Simulation summary

| Crystal | Space group | Theory | Result |
|---|---|---|---|
| triclinic C₂₂H₃₂N₂NiO₁₀ | No. 1 | r2SCAN+rVV10 | gap slope with pressure 31.3 meV/GPa; calculated gap slope with log volume -0.51 eV; calculated least direct gap slope with log volume -1.15 eV; hydrostatic bulk modulus 16.2 GPa |
| Bi4Se2S | R-3m | r2SCAN+rVV10 | states at the Fermi level per eV per atom of its element (Bi 6s) 0.003; states at the Fermi level per eV per atom of its element (Bi 6p) 0.11; states at the Fermi level per eV per atom of its element (Se 4p) 0.018; states at the Fermi level per eV per atom of its element (S 3p) 0.007 |
| tetragonal Co₃CrTi₄ | No. 123 | r2SCAN meta-GGA | reflectance (450 nm) 56 %; reflectance (550 nm) 51 %; reflectance (633 nm) 49 %; reflectance (650 nm) 49 % |
| trigonal BaMg₂P₂ | No. 164 | HSE06 hybrid DFT | calculated least direct gap 2.49 eV; calculated band gap with spin-orbit coupling 1.77 eV |
| Tl3Cu2HgF9 | P-3m1 | r2SCAN meta-GGA | magnetisation 0.10 T; spin polarisation at Fermi level -100 % |
| monoclinic H₆K₅Rb | No. 12 | r2SCAN meta-GGA | energy above hull 3 meV/atom; cohesive energy 1.87 eV/atom; density 1.70 g/cm³ |
| orthorhombic BaGa₄Pt | No. 63 | r2SCAN meta-GGA | mean Bader charge (Ba) 1.14 e; mean Bader charge (Pt) -1.41 e; mean Bader charge (Ga) 0.07 e |
| monoclinic CeLi₂S₃ | No. 15 | r2SCAN meta-GGA | energy above hull 14 meV/atom; cohesive energy 4.44 eV/atom; density 3.42 g/cm³ |
| tetragonal AgMgO₄P | No. 82 | r2SCAN meta-GGA | bulk over shear modulus 3.86; longitudinal sound speed 5.17 km/s; transverse sound speed 2.27 km/s; mean sound speed 2.56 km/s; Debye temperature 313 K; minimum lattice thermal conductivity 0.91 W/(m K) |
| monoclinic ClCsPaSe₂ | No. 11 | r2SCAN+rVV10 | magnetic moment 0.00 μB per atom |
| triclinic I₄O₂₀Rb₂U₃ | No. 2 | HSE06 hybrid DFT | calculated least direct gap 4.05 eV; calculated band gap with spin-orbit coupling 3.60 eV; calculated least direct gap with spin-orbit coupling 3.69 eV |
| orthorhombic H₂SiSr₃ | No. 63 | r2SCAN+rVV10 shifted to the HSE06 gap | calculated onset above band gap 0.13 eV; onset of direct absorption at 10 per μm 1.60 eV; direct absorption at 589 nm 53 per μm; efficiency of an ideal solar cell 0.5 μm thick by direct absorption 23.1 % |